{"compound": "monoclinic ZrO₂", "system": "O monovacancy adjacent to an O monovacancy (V_O–V_O), charge +1, spin 1/2, on the O site with 4 Zr at a mean 2.21 Å and the O site with 3 Zr at a mean 2.09 Å, about C1 symmetry, nucleus: Zr with 6 O at 2.03 to 2.26 Å, with the most spin", "method": "r2SCAN on HSE06 geometries", "remark": "hardly checked against measurements for such a metal; much of the isotropic part may be the PAW potential's error; the isotropic part is numerically unsure by about 3 MHz; the orbital term is left out, and may be large; the isotropic part lacks core polarization; in a test radical the isotropic part was over 25% off the all-electron value", "isotropic ⁹¹Zr hyperfine coupling a [MHz]": -68.6}